Relaxed structures from a DFT study of Te on Si's site at the perfect 60° dislocation in Si (Fd-3m)

They can include metastable forms and reference structures, such as a clean host or a free molecule. Learned potentials proposed many of the starting structures, and made any amorphous part.

The defect in the dipole's cell (Si575Te), relaxed in r2SCAN:
576
Lattice="18.2425 -18.9558 -1.0481 21.6862 18.9558 0.6063 0 0 15.3992" pbc="T T T"
Si 23.804 -0.415 -0.167
Si 25.939 0.452 -0.161
Si 17.622 -2.762 -0.059
Si 19.834 -16.196 0.007
Si 22.114 -15.396 0.021
Si 15.473 -3.598 0.008
Si 22.098 -3.563 -0.028
Si 24.308 -2.749 0.001
Si 15.499 -15.429 0.065
Si 15.649 -13.079 0.134
Si 22.279 -13.03 0.071
Si 24.55 -12.27 0.113
Si 17.853 -12.246 0.087
Si 17.893 -9.888 0.106
Si 24.593 -9.878 0.111
Si 20.104 -9.084 0.083
Si 13.497 -6.834 0.144
Si 20.046 -6.722 0.053
Si 26.837 -6.661 0.13
Si 15.639 -5.951 0.087
Si 22.258 -5.928 0.053
Si 11.292 -3.181 0.142
Si 13.542 -9.152 0.173
Si 26.848 -9.083 0.17
Si 29.088 -5.78 0.197
Si 29.086 -3.328 0.154
Si 11.342 -9.884 0.339
Si 10.886 -0.932 0.33
Si 31.524 -2.651 0.359
Si 9.123 -6.144 0.479
Si 32.253 -0.356 0.528
Si 38.802 -0.428 0.513
Si 34.531 0.404 0.541
Si 6.908 -6.785 0.598
Si 9.136 -3.857 0.586
Si 34.964 2.739 0.728
Si 4.978 -2.742 0.753
Si 30.823 3.828 0.909
Si 33.034 6.765 0.878
Si 5.427 -0.407 0.967
Si 7.702 0.312 1.037
Si 1.144 0.421 0.971
Si 30.819 6.119 0.996
Si 8.399 2.62 1.133
Si 28.596 9.863 1.132
Si 28.671 3.13 1.311
Si 10.839 3.287 1.342
Si 10.84 5.741 1.297
Si 26.44 6.806 1.314
Si 13.084 9.055 1.317
Si 26.398 9.129 1.291
Si 24.292 13.074 1.343
Si 17.673 5.91 1.43
Si 24.295 5.932 1.381
Si 13.091 6.63 1.36
Si 19.884 6.709 1.425
Si 19.831 9.072 1.397
Si 15.338 9.855 1.374
Si 22.041 9.88 1.369
Si 15.385 12.248 1.375
Si 22.087 12.24 1.391
Si 17.655 13.016 1.412
Si 24.444 15.425 1.415
Si 29.079 0.869 1.483
Si 15.619 2.723 1.494
Si 22.305 2.747 1.534
Si 17.827 3.545 1.512
Si 24.458 3.576 1.461
Si 17.826 15.382 1.464
Si 20.106 16.189 1.474
Si 13.971 -0.459 1.675
Si 20.528 -0.417 1.73
Si 16.11 0.387 1.664
Si 22.702 0.405 1.746
Si 27.157 -0.344 1.786
Si 18.77 -15.394 1.944
Si 18.751 -3.569 1.883
Si 14.371 -2.809 1.927
Si 20.935 -2.763 1.875
Si 16.539 -16.238 1.968
Si 18.939 -13.035 2.002
Si 21.175 -12.234 1.997
Si 21.222 -9.868 2.008
Si 16.799 -9.096 2.037
Si 23.458 -9.082 2.026
Si 16.736 -6.744 2.013
Si 23.416 -6.704 1.991
Si 18.92 -5.928 1.97
Si 25.651 -5.896 2.033
Si 12.359 -3.908 2.047
Si 25.536 -3.516 1.956
Si 27.782 -2.646 2.021
Si 14.59 -12.26 2.068
Si 14.616 -9.924 2.095
Si 27.973 -9.926 2.115
Si 30.227 -6.632 2.146
Si 12.433 -6.19 2.122
Si 32.514 -5.891 2.249
Si 10.238 -9.164 2.302
Si 32.64 -3.506 2.291
Si 34.984 -2.767 2.35
Si 10.226 -6.863 2.364
Si 31.253 0.697 2.388
Si 5.858 -5.961 2.546
Si 8.117 -2.95 2.546
Si 35.531 -0.443 2.453
Si 37.787 0.382 2.458
Si 5.928 -3.633 2.645
Si 33.989 3.617 2.679
Si 10.84 -0.899 2.775
Si 31.785 2.946 2.786
Si 34.071 5.947 2.776
Si 2.186 -0.391 2.897
Si 4.472 0.412 2.936
Si 8.562 -0.668 2.957
Si 4.957 2.746 2.994
Si 29.722 6.826 2.969
Si 29.699 9.13 3.029
Si 7.3 3.467 3.06
Si 7.422 5.857 3.094
Si 27.554 6.046 3.223
Si 9.708 6.596 3.199
Si 11.961 9.894 3.225
Si 25.306 9.934 3.21
Si 25.337 12.263 3.25
Si 12.146 2.622 3.322
Si 27.656 3.718 3.336
Si 14.282 5.873 3.306
Si 16.516 6.688 3.342
Si 23.188 6.727 3.305
Si 16.477 9.067 3.308
Si 23.133 9.083 3.284
Si 18.713 9.858 3.321
Si 18.764 12.225 3.334
Si 21.002 13.032 3.326
Si 25.566 2.789 3.4
Si 14.392 3.491 3.383
Si 21.172 3.558 3.439
Si 21.004 5.916 3.355
Si 21.178 15.392 3.388
Si 23.418 16.23 3.367
Si 12.684 0.303 3.502
Si 18.989 2.747 3.458
Si 17.216 -0.425 3.632
Si 19.379 0.401 3.626
Si 23.904 -0.4 3.693
Si 26.068 0.477 3.701
Si 22.103 -3.558 3.821
Si 17.63 -2.767 3.798
Si 24.318 -2.746 3.847
Si 19.834 -16.193 3.859
Si 15.493 -15.432 3.904
Si 22.111 -15.389 3.87
Si 22.279 -13.025 3.92
Si 17.852 -12.249 3.936
Si 20.104 -9.083 3.931
Si 20.048 -6.72 3.899
Si 15.639 -5.956 3.942
Si 22.261 -5.924 3.902
Si 15.484 -3.602 3.853
Si 11.214 -2.999 3.856
Si 15.645 -13.078 3.973
Si 24.549 -12.264 3.96
Si 17.893 -9.889 3.955
Si 24.595 -9.874 3.959
Si 26.85 -9.08 4.021
Si 13.51 -6.872 4.049
Si 26.84 -6.657 3.979
Si 29.091 -5.774 4.042
Si 29.088 -3.326 4
Si 13.547 -9.182 4.053
Si 11.341 -9.903 4.195
Si 31.517 -2.658 4.207
Si 9.132 -6.096 4.316
Si 32.143 -0.341 4.287
Si 6.917 -6.753 4.44
Si 9.128 -3.797 4.411
Si 38.815 -0.434 4.371
Si 34.459 0.399 4.352
Si 5.004 -2.744 4.619
Si 34.955 2.729 4.568
Si 33.025 6.744 4.736
Si 1.135 0.426 4.818
Si 30.814 3.79 4.779
Si 5.529 -0.419 4.857
Si 30.809 6.089 4.859
Si 7.873 0.291 4.974
Si 8.432 2.626 4.994
Si 28.598 9.893 4.976
Si 26.424 6.86 5.11
Si 26.391 9.172 5.112
Si 10.854 3.295 5.2
Si 10.846 5.744 5.152
Si 24.295 5.946 5.225
Si 13.095 6.631 5.212
Si 13.086 9.054 5.17
Si 19.83 9.073 5.246
Si 15.339 9.854 5.226
Si 22.041 9.882 5.215
Si 15.388 12.244 5.228
Si 22.088 12.243 5.24
Si 24.296 13.074 5.198
Si 15.607 2.723 5.341
Si 28.727 2.973 5.291
Si 24.448 3.59 5.31
Si 17.669 5.907 5.28
Si 19.88 6.708 5.275
Si 17.657 13.011 5.263
Si 17.829 15.374 5.316
Si 24.459 15.427 5.275
Si 20.106 16.186 5.323
Si 22.301 2.754 5.375
Si 17.821 3.54 5.361
Si 13.838 -0.504 5.498
Si 16.004 0.376 5.499
Si 20.541 -0.415 5.562
Si 22.702 0.411 5.558
Si 18.757 -3.572 5.736
Si 20.939 -2.761 5.723
Si 27.251 -0.326 5.684
Si 16.531 -16.235 5.814
Si 18.767 -15.397 5.795
Si 21.174 -12.236 5.849
Si 23.416 -6.705 5.841
Si 18.928 -5.929 5.82
Si 12.286 -3.738 5.81
Si 25.538 -3.512 5.804
Si 14.373 -2.811 5.764
Si 18.937 -13.038 5.852
Si 14.606 -12.276 5.922
Si 21.22 -9.869 5.858
Si 16.804 -9.095 5.887
Si 23.458 -9.084 5.876
Si 16.745 -6.741 5.863
Si 12.384 -6.063 5.938
Si 25.65 -5.894 5.881
Si 27.785 -2.646 5.868
Si 14.633 -9.95 5.954
Si 27.974 -9.922 5.965
Si 30.229 -6.624 5.993
Si 10.241 -9.143 6.142
Si 32.515 -5.885 6.098
Si 32.645 -3.498 6.137
Si 10.218 -6.84 6.203
Si 34.985 -2.764 6.195
Si 35.497 -0.434 6.269
Si 37.772 0.386 6.297
Si 31.389 0.651 6.254
Si 5.875 -5.954 6.403
Si 8.178 -2.948 6.42
Si 29.105 0.878 6.392
Si 5.972 -3.623 6.51
Si 34.022 3.62 6.534
Si 31.835 2.937 6.634
Si 34.085 5.948 6.628
Si 2.168 -0.391 6.729
Si 4.434 0.422 6.746
Si 4.957 2.751 6.835
Si 29.71 6.856 6.806
Si 8.763 -0.724 6.915
Si 7.3 3.482 6.901
Si 7.421 5.867 6.94
Si 29.7 9.155 6.87
Si 27.503 6.181 7.035
Si 9.708 6.603 7.048
Si 27.573 3.896 7.083
Si 23.134 9.093 7.132
Si 11.961 9.899 7.075
Si 25.314 9.932 7.062
Si 25.35 12.265 7.102
Si 12.149 2.591 7.181
Si 25.559 2.8 7.236
Si 14.39 3.481 7.238
Si 14.28 5.865 7.159
Si 21.008 5.92 7.203
Si 16.513 6.684 7.194
Si 23.19 6.741 7.15
Si 16.476 9.063 7.159
Si 18.712 9.855 7.172
Si 18.763 12.222 7.185
Si 20.999 13.028 7.176
Si 21.171 15.387 7.236
Si 23.406 16.229 7.211
Si 18.99 2.748 7.305
Si 21.173 3.561 7.286
Si 17.213 -0.419 7.447
Si 12.748 0.277 7.427
Si 23.822 -0.4 7.52
Si 19.388 0.401 7.455
Si 25.959 0.451 7.502
Si 17.622 -2.761 7.64
Si 19.837 -16.198 7.709
Si 22.117 -15.396 7.722
Si 15.473 -3.597 7.707
Si 22.103 -3.559 7.67
Si 24.311 -2.738 7.69
Si 15.504 -15.433 7.765
Si 15.65 -13.082 7.832
Si 22.281 -13.03 7.771
Si 24.552 -12.268 7.813
Si 17.853 -12.247 7.787
Si 17.894 -9.889 7.806
Si 24.596 -9.874 7.81
Si 20.104 -9.083 7.782
Si 13.498 -6.832 7.843
Si 20.048 -6.72 7.752
Si 26.842 -6.652 7.827
Si 15.64 -5.949 7.786
Si 22.26 -5.924 7.752
Si 29.097 -3.31 7.846
Si 11.293 -3.178 7.842
Si 13.544 -9.149 7.872
Si 26.85 -9.077 7.87
Si 29.094 -5.764 7.892
Si 11.344 -9.878 8.037
Si 10.886 -0.93 8.03
Si 31.537 -2.641 8.057
Si 9.123 -6.139 8.178
Si 38.811 -0.43 8.218
Si 32.246 -0.337 8.167
Si 34.52 0.393 8.224
Si 6.908 -6.778 8.3
Si 9.137 -3.853 8.286
Si 34.974 2.727 8.423
Si 4.978 -2.743 8.454
Si 30.81 3.851 8.58
Si 33.034 6.772 8.573
Si 5.427 -0.408 8.668
Si 7.702 0.312 8.737
Si 1.151 0.418 8.675
Si 30.818 6.136 8.689
Si 29.051 0.922 8.847
Si 8.399 2.62 8.833
Si 28.594 9.871 8.833
Si 28.648 3.175 8.975
Si 10.839 3.287 9.042
Si 10.841 5.74 8.997
Si 26.414 6.861 8.988
Si 13.085 9.054 9.018
Si 26.384 9.169 8.981
Si 24.293 13.073 9.044
Si 24.44 3.601 9.143
Si 17.674 5.911 9.13
Si 24.285 5.953 9.073
Si 13.092 6.63 9.061
Si 19.884 6.711 9.124
Si 19.832 9.074 9.096
Si 15.34 9.854 9.076
Si 22.041 9.883 9.067
Si 15.388 12.246 9.078
Si 22.087 12.242 9.09
Si 17.658 13.014 9.114
Si 24.444 15.425 9.116
Si 15.62 2.724 9.194
Si 22.297 2.756 9.226
Si 17.828 3.546 9.211
Si 17.829 15.379 9.166
Si 20.109 16.188 9.176
Si 13.971 -0.458 9.376
Si 20.532 -0.411 9.426
Si 27.191 -0.293 9.442
Si 16.11 0.387 9.365
Si 22.705 0.416 9.427
Si 18.774 -15.393 9.645
Si 18.752 -3.567 9.582
Si 25.542 -3.498 9.647
Si 14.372 -2.808 9.627
Si 20.936 -2.758 9.571
Si 16.543 -16.239 9.668
Si 18.941 -13.035 9.701
Si 21.177 -12.232 9.697
Si 21.224 -9.866 9.707
Si 16.799 -9.096 9.736
Si 23.46 -9.077 9.725
Si 16.737 -6.743 9.712
Si 23.42 -6.698 9.688
Si 18.921 -5.926 9.668
Si 25.654 -5.883 9.727
Si 12.359 -3.906 9.746
Si 27.782 -2.608 9.702
Si 14.588 -12.261 9.764
Si 14.615 -9.925 9.793
Si 27.974 -9.925 9.813
Si 30.227 -6.627 9.84
Si 12.433 -6.188 9.821
Si 32.514 -5.889 9.95
Si 10.238 -9.159 9.999
Si 32.638 -3.503 9.988
Si 31.175 0.715 9.973
Si 10.227 -6.859 10.063
Si 34.982 -2.768 10.051
Si 35.524 -0.443 10.136
Si 5.858 -5.961 10.249
Si 8.117 -2.95 10.247
Si 37.783 0.382 10.158
Si 5.928 -3.633 10.347
Si 31.776 2.935 10.436
Si 33.98 3.614 10.36
Si 10.84 -0.899 10.476
Si 34.067 5.944 10.467
Si 2.188 -0.394 10.602
Si 4.473 0.411 10.638
Si 8.562 -0.668 10.658
Si 4.958 2.746 10.695
Si 29.72 6.831 10.663
Si 29.7 9.135 10.73
Si 7.301 3.467 10.761
Si 7.422 5.857 10.794
Si 27.591 3.818 10.932
Si 27.525 6.125 10.891
Si 9.709 6.597 10.899
Si 11.96 9.897 10.924
Si 25.304 9.939 10.918
Si 12.147 2.622 11.022
Si 14.284 5.873 11.006
Si 16.517 6.688 11.044
Si 23.185 6.738 11.003
Si 16.478 9.067 11.01
Si 23.13 9.09 10.985
Si 18.715 9.857 11.023
Si 18.766 12.224 11.036
Si 25.337 12.266 10.955
Si 21.004 13.03 11.029
Si 25.537 2.827 11.082
Si 14.393 3.491 11.084
Si 21.171 3.563 11.138
Si 21.003 5.92 11.055
Si 21.179 15.389 11.091
Si 23.42 16.226 11.071
Si 12.685 0.303 11.203
Si 18.99 2.749 11.158
Si 17.22 -0.424 11.332
Si 19.384 0.402 11.325
Si 26.067 0.517 11.337
Si 23.907 -0.387 11.378
Si 22.104 -3.552 11.517
Si 17.631 -2.767 11.497
Si 24.32 -2.736 11.538
Si 19.834 -16.193 11.56
Si 15.492 -15.429 11.599
Si 22.111 -15.388 11.571
Si 22.279 -13.024 11.62
Si 17.853 -12.247 11.634
Si 20.105 -9.081 11.63
Si 20.05 -6.717 11.598
Si 15.638 -5.958 11.641
Si 22.263 -5.919 11.599
Si 15.484 -3.603 11.552
Si 11.214 -3 11.556
Si 15.645 -13.075 11.669
Si 24.549 -12.264 11.659
Si 17.894 -9.887 11.653
Si 24.594 -9.873 11.658
Si 26.849 -9.079 11.718
Si 13.509 -6.874 11.748
Si 26.837 -6.654 11.674
Si 29.088 -5.771 11.736
Si 29.079 -3.319 11.677
Si 13.544 -9.186 11.751
Si 11.335 -9.908 11.891
Si 31.504 -2.654 11.902
Si 32.095 -0.324 11.893
Si 9.132 -6.097 12.017
Si 34.439 0.409 12.026
Si 6.918 -6.756 12.142
Si 9.128 -3.797 12.111
Si 38.808 -0.433 12.073
Si 34.952 2.736 12.25
Si 5.004 -2.744 12.32
Si 30.814 3.761 12.44
Si 33.018 6.738 12.427
Si 1.13 0.426 12.519
Si 5.53 -0.419 12.559
Si 30.801 6.07 12.551
Si 7.874 0.291 12.675
Si 8.432 2.626 12.694
Si 28.599 9.889 12.679
Si 26.423 6.858 12.823
Si 26.392 9.171 12.822
Si 28.657 3.121 12.857
Si 10.854 3.295 12.9
Si 10.846 5.745 12.851
Si 24.29 5.955 12.924
Si 13.095 6.632 12.911
Si 13.086 9.056 12.868
Si 19.831 9.071 12.949
Si 15.339 9.855 12.927
Si 22.043 9.88 12.921
Si 15.386 12.246 12.929
Si 22.089 12.24 12.944
Si 24.298 13.068 12.906
Si 15.609 2.723 13.042
Si 24.44 3.604 13.006
Si 17.671 5.906 12.982
Si 19.883 6.707 12.978
Si 17.656 13.011 12.965
Si 17.827 15.375 13.016
Si 24.461 15.423 12.98
Si 20.104 16.186 13.025
Si 22.298 2.758 13.075
Si 17.824 3.539 13.063
Si 13.839 -0.505 13.197
Si 16.006 0.375 13.199
Si 20.551 -0.412 13.261
Si 27.014 -0.449 13.337
Si 22.715 0.416 13.256
Si 18.758 -3.57 13.436
Si 20.941 -2.759 13.423
Si 16.523 -16.233 13.512
Si 18.762 -15.396 13.494
Si 21.172 -12.237 13.548
Si 23.41 -6.709 13.539
Si 18.93 -5.927 13.52
Si 12.286 -3.741 13.509
Si 25.515 -3.528 13.501
Si 14.373 -2.814 13.464
Si 18.935 -13.038 13.551
Si 14.612 -12.27 13.62
Si 21.218 -9.87 13.557
Si 16.806 -9.092 13.586
Si 23.456 -9.087 13.575
Si 16.746 -6.738 13.562
Si 12.383 -6.067 13.637
Si 25.645 -5.908 13.582
Si 27.775 -2.691 13.563
Si 14.635 -9.945 13.653
Si 27.974 -9.921 13.663
Si 30.225 -6.621 13.691
Si 10.238 -9.152 13.842
Si 32.51 -5.878 13.796
Si 32.638 -3.488 13.834
Si 10.216 -6.847 13.903
Si 34.979 -2.759 13.894
Si 35.469 -0.427 13.961
Si 37.754 0.388 13.992
Si 31.647 0.681 13.954
Si 5.875 -5.956 14.104
Si 8.178 -2.95 14.12
Te 29.12 0.792 14.15
Si 5.973 -3.624 14.211
Si 34.042 3.64 14.22
Si 31.844 2.987 14.332
Si 34.089 5.965 14.324
Si 2.167 -0.39 14.428
Si 4.433 0.424 14.446
Si 4.957 2.752 14.535
Si 29.711 6.832 14.507
Si 8.763 -0.725 14.615
Si 7.3 3.482 14.6
Si 7.421 5.868 14.639
Si 29.699 9.138 14.57
Si 27.51 6.14 14.74
Si 9.708 6.603 14.747
Si 27.58 3.844 14.798
Si 23.137 9.087 14.838
Si 11.96 9.901 14.773
Si 25.321 9.916 14.778
Si 25.354 12.253 14.81
Si 12.149 2.591 14.881
Si 25.545 2.791 14.925
Si 14.389 3.48 14.937
Si 14.28 5.865 14.858
Si 21.011 5.916 14.906
Si 16.513 6.683 14.893
Si 23.195 6.733 14.859
Si 16.475 9.062 14.859
Si 18.712 9.854 14.873
Si 18.762 12.221 14.886
Si 20.999 13.027 14.877
Si 21.17 15.386 14.937
Si 23.404 16.231 14.911
Si 18.994 2.747 15.008
Si 21.177 3.557 14.992
Si 17.216 -0.42 15.146
Si 12.748 0.276 15.126
Si 19.392 0.4 15.155
